First-principles data

## Sr-Ag-In compound SrAgIn₁₁ (space group C2/m)
r2SCAN results
imaginary dielectric function ε2 (interband only) at 3 eV: 7.3
imaginary dielectric function ε2 (interband only) at 5 eV: 1.6

## Mg₃Ir₂Si₃ (magnesium iridium silicide) (space group Pnma)
r2SCAN results
average net Bader charge per Mg atom: 1.61 e
average net Bader charge per Ir atom: -3.09 e
average net Bader charge per Si atom: 0.45 e

## Y-Co-Sn compound YCoSn (space group C2/m)
r2SCAN results
5p orbital population per Sn atom (occupied states): 3.0
barycentre of the filled part of the Sn 5p band referenced to the Fermi energy: -3.05 eV

## Zr-Nb-In compound Zr₆NbIn₅ (space group Cmmm)
r2SCAN results
Zr–In nearest-neighbor distance: 3.00 Å
Zr–Nb nearest-neighbor distance: 3.02 Å